Calculated properties

## low-cristobalite SiO2(101) carrying 4.9 single silanol (≡Si–OH) sites per nm², etch step (*O)3SiF + NH3(g) → (*O)2SiF(NH2) + *OH (NH3 breaking the Si-O back bond), A_cell = 1.63 nm²
r²SCAN+rVV10 results
remark: this method missed its lab check on barriers; a higher saddle may lie on the way
reaction barrier measured from the adsorbed initial state: 1.78 eV
transition state energy ETS referenced to the free reactants: 0.97 eV
Ea,rev: 0.72 eV

## rebonded SB steps on clean Si(001)-(2×1), reaction PH3(g) → PH2* + H* (dissociative adsorption) at the two atoms of the upper terrace's last dimer (bare Si and bare Si), in-plane supercell area 4.73 nm²
r²SCAN+rVV10 results
remark: this method missed its lab check on barriers; a bare dimer is flat rather than buckled in some state; the steps were kept buckled, though a level form with spins is lower in some methods
activation energy with respect to the adsorbed reactant: 0.85 eV
relative energy of the transition state (zero = separated reactants): -0.43 eV

## amorphous Si3N4 surface with 4.3 NH2 nm⁻² and 4.3 NH nm⁻², reaction N-H* + GeCl4 → N-GeCl3* + HCl, in-plane cell area 1.16 nm²
r²SCAN+rVV10 results
remark: this method missed its lab check on barriers; includes a surface proton's move; its edge-sharing tetrahedra may be unusually reactive; one patch of a glass that a learned potential made; the slab has a lower form
energy barrier with respect to the adsorbed state: 0.74 eV

## Si0.5Ge0.5 (001) 2x1, clean, fully strained to Si, in-plane strain −2.0%, reaction Si2H6(g) → Si2H5* + H* (dissociative adsorption) at the two atoms of one dimer (bare Ge and bare Ge), in-plane supercell area 2.36 nm²
rev-vdW-DF2//r²SCAN+rVV10 results
remark: r2SCAN+rVV10 missed its lab check on barriers; one random arrangement of the alloy
activation energy with respect to the adsorbed reactant: 0.64 eV
relative energy of the transition state (zero = separated reactants): 0.09 eV
Ea,rev: 1.58 eV
energetic span of the reaction path (largest rise from any state to a later one): 0.64 eV